Simulation summary

| Compound | Functional | Remark | Enthalpy of reaction at 298 K [eV] |
|---|---|---|---|
| reaction MoO2I2(g) + 2 N2H4(g) → Mo(s) + 2 H2(g) + 2 N2(g) + 2 H2O(g) + 2 I(g) | CCSD(T) with measured sublimation enthalpies | - | -0.27 |
| the reaction Ru(EtCp)2(g) + 5/2 CH3OH(g) → Ru(s) + 7 C2H4(g) + 5/2 CO(g) | ωB97M-V with measured sublimation enthalpies | this method missed its lab check | 4.97 |